{"compound": "Mo vacancy near the interface of h-BN on monolayer MoS2", "system": "3.1 Å into the monolayer MoS2 from interface 2, at a site bonded to 6 S, Fermi level at the VBM of monolayer MoS2, against bcc Mo", "method": "HSE06+D3(BJ)", "remark": "one site in one model; the carrier is trapped on other atoms nearby; not converged with the cell's size; a broken-symmetry spin state; a hybrid's energy for a metal is a doubtful reference; not checked against measurements", "formation energy (charge -1) [eV]": 8.86}
{"compound": "CH3C(O)NC adsorbed on Ir(111)", "method": "RPBE//rev-vdW-DF2", "remark": "the same calculation in rev-vdW-DF2 missed its lab check", "formation energy (against CH4(g), NH3(g), H2O(g) and H2(g)) [eV]": 4.75}
{"compound": "N dopant at the O site of amorphous In-Ga-O with cation ratio In:Ga = 2:1", "system": "O site, pre-defect bonds 1.87/1.92 Å to Ga and 2.24 Å to In, E_F = E_C, vs. ½N₂ and ½O₂", "method": "r2SCAN", "remark": "a learned potential made the glass; not checked against measurements, and a related check on crystals missed; one site in one model; may include the glass's own relaxation", "formation energy (charge +1) [eV]": 4.46, "formation energy (charge -1) [eV]": 4.28}
{"compound": "NBN adsorbed on Rh(111)", "method": "rev-vdW-DF2", "remark": "this method missed its lab check", "formation energy (against NH3(g), BH3(g) and H2(g)) [eV]": -0.06}
{"compound": "CHCHCHC/CoSi₂(111) (Si-terminated)", "method": "r2SCAN+rVV10//rev-vdW-DF2", "remark": "the same calculation in rev-vdW-DF2 missed its lab check", "formation energy (against CH4(g) and H2(g)) [eV]": 5.49}
{"compound": "AlH(Me-amd) adsorbed on Al/Ni-terminated NiAl(110)", "system": "Me-amd: N,N'-dimethylacetamidinate", "method": "RPBE//rev-vdW-DF2", "remark": "the same calculation in rev-vdW-DF2 missed its lab check", "formation energy (against Al(s), CH4(g), NH3(g) and H2(g)) [eV]": 3.69}
{"compound": "an O vacancy near the interface of amorphous HfO2 on amorphous Al2O3", "system": "5.2 Å into the amorphous HfO2 from interface 2, at a site bonded to 4 Hf, Fermi level at the VBM of amorphous HfO2, against O2 molecules", "method": "HISS", "remark": "one site in one model; not checked against measurements", "formation energy (charge +1) [eV]": 2.45, "formation energy (charge 0) [eV]": 6.82, "formation energy (charge -1) [eV]": 12.32, "formation energy (charge -2) [eV]": 18.16}
{"compound": "Al(CH3)3Cl adsorbed on Al/Co-terminated CoAl(110)", "method": "RPBE//rev-vdW-DF2", "remark": "the same calculation in rev-vdW-DF2 missed its lab check; some starts fell apart, so it may be short-lived", "formation energy (against Al(s), CH4(g), HCl(g) and H2(g)) [eV]": 1.20}
{"compound": "Cp adsorbed on Ru(10-11)", "method": "optB88-vdW//rev-vdW-DF2", "remark": "the same calculation in rev-vdW-DF2 missed its lab check", "formation energy (against CH4(g) and H2(g)) [eV]": 3.47}
{"compound": "cyclo[C(CHCH)CHCHCHCHCH] surface species on molybdenum (110)", "method": "r2SCAN+rVV10//rev-vdW-DF2", "remark": "the same calculation in rev-vdW-DF2 missed its lab check", "formation energy (against CH4(g) and H2(g)) [eV]": 6.12}
{"compound": "NH/Ni(111) adsorption system", "method": "optB88-vdW//rev-vdW-DF2", "remark": "the same calculation in rev-vdW-DF2 missed its lab check", "formation energy (against NH3(g) and H2(g)) [eV]": -0.26}
{"compound": "F dopant at the O site of amorphous In-Ga-O with cation ratio In:Ga = 1:5", "system": "O site, pre-defect bonds 1.87/1.94 Å to Ga and 2.16 Å to In, E_F = E_C, vs. ½F₂ and ½O₂", "method": "DD-PBE0", "remark": "a learned potential made the glass; not checked against measurements; one site in one model", "formation energy (charge +1) [eV]": 0.39, "formation energy (charge -1) [eV]": -0.84}
{"compound": "H interstitial near the amorphous HfO₂/amorphous InGaZnO₄ interface", "system": "6.8 Å into the amorphous InGaZnO4 from interface 1, bonded to 1 O at charge +1, bonded to 1 O at charge -1, Fermi level at the VBM of amorphous InGaZnO4, against H2 molecules", "method": "HISS", "remark": "one site in one model; the H stays a proton, with its electrons on the stack's own atoms; not checked against measurements", "formation energy (charge -1) [eV]": 3.98}
{"compound": "O interstitial in amorphous Ga-Zn-O (Ga:Zn = 1:2)", "system": "site whose relaxed geometry at charge 0 is a peroxide anion, neighbors Zn at 1.92 and 2.08 Å for one O, Ga at 1.88 Å and Zn at 2.03 Å for its partner, E_F at the bottom of the conduction band, ½O₂ as reference", "method": "HISS", "remark": "a learned potential made the glass; not checked against measurements, and a related check on crystals missed; one site in one model", "formation energy (charge 0) [eV]": 0.75}
{"compound": "F interstitial in amorphous In-Zn-O (In:Zn = 1:1)", "system": "site where it relaxes to a fluoride ion in charge state -1, d(F–Zn) = 2.04, 2.11 Å, d(F–In) = 2.10 Å, E_F = E_CBM, μ_F = ½E(F₂)", "method": "HSE06", "remark": "a learned potential made the glass; not checked against measurements; one site in one model", "formation energy (charge -1) [eV]": -3.19}
{"compound": "Rh(CH₂CHCH)(CO)₂* on Al/Rh-terminated RhAl(110)", "method": "optB88-vdW//rev-vdW-DF2", "remark": "the same calculation in rev-vdW-DF2 missed its lab check", "formation energy (against Rh(s), CH4(g), H2O(g) and H2(g)) [eV]": 5.13}
{"compound": "interstitial H in amorphous In-Zn oxide (In:Zn = 1:3)", "system": "mean over 5 sites with 2 In + 1 Zn around the hydroxyl's O, Fermi level at the conduction band minimum, against ½H2", "method": "HSE06", "remark": "a learned potential made the glass; not checked against measurements", "formation energy (charge +1) [eV]": -0.71}
{"compound": "surface-bound SiFCH₃ on silicon-terminated tetragonal MoSi₂(112)", "method": "r2SCAN+rVV10//rev-vdW-DF2", "remark": "the same calculation in rev-vdW-DF2 missed its lab check", "formation energy (against CH4(g), SiH4(g), HF(g) and H2(g)) [eV]": -1.68}
{"compound": "Nb(CH3)2 adsorbed on Si-terminated NbSi2(10-12)", "method": "r2SCAN+rVV10//rev-vdW-DF2", "remark": "the same calculation in rev-vdW-DF2 missed its lab check; a bond is so stretched that an adsorbate may be little more than its pieces", "formation energy (against Nb(s), CH4(g) and H2(g)) [eV]": 0.47}
{"compound": "NH/Mo₃Si(110) (Si-terminated)", "method": "rev-vdW-DF2", "remark": "this method missed its lab check", "formation energy (against NH3(g) and H2(g)) [eV]": -0.38}
{"compound": "an interstitial O2 molecule in amorphous In-Zn oxide (In:Zn = 2:1)", "system": "at a site beside a void where it rests at charge 0 as a triplet O2 molecule, with O bonded to no metal, and O bonded to no metal, Fermi level at the conduction band minimum, against O2 gas", "method": "DD-PBE0", "remark": "a learned potential made the glass; not checked against measurements, and a related check on crystals missed; without dispersion; one site in one model", "formation energy (charge 0) [eV]": 0.58, "formation energy (charge -1) [eV]": -0.31, "formation energy (charge -2) [eV]": -0.26}
{"compound": "Ga vacancy near the interface of Al2O3 on GaN(0001)", "system": "1.6 Å into the GaN from interface 2, the N face, (000-1), of GaN against Al2O3, at a site bonded to 4 N, Fermi level at the VBM of GaN, against α-Ga", "method": "r2SCAN", "remark": "one site in one model; not converged with the cell's size; not checked against measurements", "formation energy (charge -3) [eV]": 11.63}
{"compound": "an O vacancy near the interface of amorphous HfO2 on amorphous In3GaZn2O8", "system": "0.5 Å into the amorphous In3GaZn2O8 from interface 1, at a site bonded to 1 Ga + 1 Hf + 1 Zn, Fermi level at the VBM of amorphous In3GaZn2O8, against O2 molecules", "method": "r2SCAN", "remark": "one site in one model; not checked against measurements", "formation energy (charge +1) [eV]": 3.48, "formation energy (charge 0) [eV]": 3.79}
{"compound": "CH₂NCH₂ adsorbate on the mixed molybdenum/nitrogen termination of beta-Mo₂N(001)", "method": "optB88-vdW//rev-vdW-DF2", "remark": "the same calculation in rev-vdW-DF2 missed its lab check; the program warned about an electronic state", "formation energy (against CH4(g), NH3(g) and H2(g)) [eV]": 0.94}
{"compound": "Ti(CH₃)* on N/Ti-terminated TiN(100)", "method": "r2SCAN+rVV10//rev-vdW-DF2", "remark": "the same calculation in rev-vdW-DF2 missed its lab check", "formation energy (against Ti(s), CH4(g) and H2(g)) [eV]": 1.74}
{"compound": "interstitial O near the interface of amorphous Al2O3 on amorphous InGaZnO4", "system": "2.3 Å into the amorphous InGaZnO4 from interface 1, bonded to 2 O at charge +2, bonded to 2 Ga + 1 Zn at charge -2, Fermi level at the VBM of amorphous InGaZnO4, against O2 molecules", "method": "HSE06", "remark": "one site in one model; the defect moves or rebonds away from this site; not converged with the cell's size; not checked against measurements", "formation energy (charge -1) [eV]": 2.60}
{"compound": "H interstitial near the amorphous Al₂O₃/amorphous In₃GaZn₂O₈ interface", "system": "2.5 Å into the amorphous In3GaZn2O8 from interface 1, bonded to 1 O at charge +1, bonded to 1 O at charge -1, Fermi level at the VBM of amorphous In3GaZn2O8, against H2 molecules", "method": "r2SCAN", "remark": "one site in one model; the H stays a proton, with its electrons on the stack's own atoms; not checked against measurements", "formation energy (charge -1) [eV]": 1.74}
{"compound": "V2AlC", "space_group": "P63/mmc", "system": "neutral Al vacancy", "method": "optB86b-vdW on r2SCAN geometries", "remark": "not checked against measurements", "formation energy (against bulk Al) [eV]": 2.86}
{"compound": "N dopant at the O site of amorphous In-Ga-O with cation ratio In:Ga = 1:2", "system": "at an O site originally bonded to Ga at 1.85 Å, In at 2.12 Å, In at 2.19 Å, Ga at 2.21 Å, Fermi level at the conduction band minimum, against ½N2 and ½O2", "method": "r2SCAN", "remark": "a learned potential made the glass; not checked against measurements, and a related check on crystals missed; a single hole may be bound too weakly; one site in one model; a lower form of another sort isn't counted; the holes would rather be in the valence band", "formation energy (charge 0) [eV]": 5.53}
{"compound": "EtCp adsorbed on Al/Ir-terminated IrAl(110)", "method": "r2SCAN+rVV10//rev-vdW-DF2", "remark": "the same calculation in rev-vdW-DF2 missed its lab check", "formation energy (against CH4(g) and H2(g)) [eV]": 6.37}
{"compound": "SiH₃SiH₂SiH₂* on Ni/Si-terminated NiSi(111)", "method": "r2SCAN+rVV10//rev-vdW-DF2", "remark": "the same calculation in rev-vdW-DF2 missed its lab check", "formation energy (against SiH4(g) and H2(g)) [eV]": -1.17}
{"compound": "O interstitial in amorphous In₂O₃", "system": "site geometry at q = 0: peroxide, O(1)–In 2.13, 2.21 Å, O(2)–In 2.18, 2.28 Å, E_F = E_C, ½O₂ reference", "method": "HISS", "remark": "a learned potential made the glass; not checked against measurements, and a related check on crystals missed; a single hole may be bound too weakly; one site in one model", "formation energy (charge -1) [eV]": 0.26}